Computed values

compound & space group & system & theory & remark & principal component of A(¹⁷O) with the smallest absolute value [MHz] & oxygen-17 hyperfine interaction tensor eigenvalue with the middle absolute value [MHz] & largest-magnitude principal value of the ¹⁷O hyperfine tensor [MHz] & core-polarisation term of the isotropic ¹⁷O HFCC [MHz] \\
\hline
α-quartz SiO2 & P3221 & vacancy of O next to a vacancy of Si, charge +1, spin 1/2, about C1 symmetry, nucleus: O with 1 O at 1.32 Å and 1 Si at 1.90 Å, part of the defect and with the most spin & HSE06 hybrid DFT & this charge is never the stable one & 32.5 & 37.2 & -232 & 74.0 \\
monoclinic hafnium(IV) oxide & - & C_O defect, charge +3, spin 1/2, on the O site with 3 Hf at a mean 2.08 Å, about C1 symmetry, nucleus: O with 4 Hf at 2.07 to 2.30 Å, 4.16 Å from the atom with the most spin & HSE06 hybrid DFT & - & -4.01 & -4.10 & -10.3 & 1.53 \\
indium gallium zinc oxide & P2/m & Vac_Zn–H_i pair, Ga and Zn ordered in rows, charge 0, spin 1/2, about C1 symmetry, nucleus: O with 2 Ga at 1.86 to 2.11 Å and 2 Zn at 2.03 Å, 2.69 Å from the atom with the most spin & HSE06 hybrid DFT & this charge is never the stable one & 3.44 & 3.67 & -16.7 & 5.41 \\